r2SCAN run on LiNb2O5 (space group Cmcm, #63) finished: ε_2 at 3 eV excluding the intraband (Drude) term = 0.01, ε_2 at 5 eV excluding the intraband (Drude) term = 1.8